At the DFT-PBEsol level, AuBiS$_{2}$ [R$\bar{3}$m, No. 166] (+1.5% biaxial strain in the (0001) plane) shows a calculated smallest direct gap of 1.329 eV.